Calculated properties

| compound | symmetry | case | method | change of the net moment by a vacancy [μB] |
|---|---|---|---|---|
| Hf4N5Ta | I4/mmm | neutral N-site vacancy | r2SCAN | 0.00 |
| BPt24Sc8 | P63mc | neutral Sc-site vacancy | r2SCAN | 0.00 |
| Sr4GeTe2 | Cc | neutral Te vacancy | r2SCAN+rVV10 | 0.00 |
| GeNaSe4Sr4 | P-4 | neutral Se-site vacancy | r2SCAN | 0.00 |
| orthorhombic yttrium tungstate | Pbcn | neutral W-site vacancy | r2SCAN | 2 |
| FeRhSi2 | P21 | neutral Fe-site vacancy | r2SCAN | 2.75 |
| N19Nb3Zr16 | R-3 | neutral N-site vacancy | r2SCAN | 0.00 |
| AgCdMgSe4Tl | P2221 | neutral Tl-site vacancy | r2SCAN | 1 |
| NbS2Sn | P63/mmc | neutral Sn-site vacancy | r2SCAN | 0.00 |
| BNZr4 | Imma | neutral B-site vacancy | r2SCAN | 0.00 |
| BaCeN3Ti | P21/c | neutral N-site vacancy | r2SCAN | 0.99 |
| ZnThSe3 | Cmcm | neutral Se vacancy | r2SCAN | 0.00 |